DFT results

Zn2TiGeO6 in R3; MACE-MPA-0 (machine-learned potential); compression modulus: 179 GPa